First-principles data

At the rev-vdW-DF2 on r²SCAN+rVV10 geometries level, one Ni atom on freestanding single-layer h-BN with an isolated N monovacancy (remark: not checked against measurements; leaving the opening costs more) shows a barrier to pass through the sheet from where it lands (from above) of 2.68 eV and a barrier to pass through the sheet from where it lands (from below) of 2.68 eV.

At the rev-vdW-DF2 on r²SCAN+rVV10 geometries level, a single Pb atom on freestanding graphene containing a 21.8° tilt grain boundary composed of 5-7 rings (remark: not checked against measurements; assumes that the spin changes freely) shows a barrier to pass through the sheet from where it lands of 9.37 eV.

According to r²SCAN+rVV10, one Cu atom adsorbed on a freestanding 1H-MoS2 monolayer bearing one upper-surface V_S, at 2% biaxial tension (remark: not checked against measurements) has a barrier to pass through the sheet from where it lands (from above) of 3.77 eV and a barrier to pass through the sheet from where it lands (from below) of 2.82 eV.

According to r²SCAN+rVV10, single Zr atom on freestanding 1T-HfS2 monolayer with two S vacancies at nearest sites on opposite faces (remark: not checked against measurements; a trap on the path costs more to leave) has a barrier to pass through the sheet from where it lands of 2.02 eV.

According to HSE06+rVV10 on r²SCAN+rVV10 geometries, one Ni atom adsorbed on a freestanding 1H-MoS2 monolayer bearing one upper-surface V_S, at 4% biaxial tension (remark: not checked against measurements; assumes that the spin changes freely) has a barrier to pass through the sheet from where it lands (from above) of 2.02 eV and a barrier to pass through the sheet from where it lands (from below) of 0.82 eV.

According to RPBE on r²SCAN+rVV10 geometries, a lone Ni atom on a free-standing graphene sheet with a 555777-type double vacancy (remark: not checked against measurements) has a barrier to pass through the sheet from where it lands of 2.94 eV.

According to r²SCAN+rVV10, lone Cr adatom on a suspended 1T-PtSe2 sheet, one layer thick, with a single Pt vacancy (remark: not checked against measurements; the atom pulls one of the sheet's from its place; the atom falls into the opening, which then holds it; a hop in from further out wasn't calculated; leaving the opening costs more) has a barrier to pass through the sheet from where it lands (from above) of 0.00 eV.

At the HSE06+rVV10 on r²SCAN+rVV10 geometries level, a single Ga adatom on suspended graphene containing a triple vacancy (remark: not checked against measurements; the path didn't fully converge; a trap on the path costs more to leave; leaving the opening costs more) shows a barrier to pass through the sheet from where it lands of 0.22 eV.

At the rev-vdW-DF2 on r²SCAN+rVV10 geometries level, single Li atom on free-standing graphene with a six-atom vacancy (one ring removed) whose 6 edge atoms are each terminated by one H (remark: not checked against measurements) shows a barrier to pass through the sheet from where it lands of 1.11 eV.

At the rev-vdW-DF2 on r²SCAN+rVV10 geometries level, one V atom on free-standing pristine graphene (remark: not checked against measurements; assumes that the spin changes freely) shows a barrier to pass through the sheet from where it lands of 6.17 eV.

At the RPBE on r²SCAN+rVV10 geometries level, isolated K atom on substrate-free 1H-MoSe2 single layer with two side-by-side through-thickness Se divacancies (remark: not checked against measurements) shows a barrier to pass through the sheet from where it lands of 2.19 eV.

At the HSE06+rVV10 on r²SCAN+rVV10 geometries level, Zn adatom on pristine freestanding monolayer h-BN (remark: not checked against measurements) shows a barrier to pass through the sheet from where it lands of 7.90 eV.